Computed values

[r2SCAN+U] Mg2VO3 (P-3m1): net magnetization μ₀M with unconstrained spin directions = 0.00 T, stabilisation of the most favourable collinear or non-collinear magnetic structure with respect to FM = 282 meV per magnetic atom